We ran r2SCAN+D3(BJ) on HfSnTiSe$_6$ (No. 8) and found that its mean nearest-neighbour (NN) distance of hafnium for a coordination number of 6 is 2.665 angstrom and its mean nearest-neighbour (NN) distance of tin for a coordination number of 6 is 2.696 angstrom.
We ran LDA on BeGeN2 (I-42d) (+1.6% biaxial strain in the (100) plane) and found that its strain energy per atom is 4.879 meV/atom and its mean in-plane stress σ$_∥$ (positive = tensile) is 5.369 GPa.
We ran MACE-MPA-0 (machine-learned potential) on WMo (No. 12) and found that its atomic volume is 15.9 Å³ per atom.
We ran MACE-MPA-0 (machine-learned potential) on MgCdVO$_4$ (No. 8) and found that its compression modulus is 110 GPa.